Computed values

formula	space group	system	method	remark	mean electron effective mass [m_e]	lab value
Sn2ZrTiO6	P4mm	-	r²SCAN	doubtful	1.06	-
cubic BaTiO3	Pm-3m	-4.5% biaxial strain in the (001) plane	GGA-PBEsol	-	0.55	BaTiO3 (P4mm): electron mass = 6.5 m_e (n-type)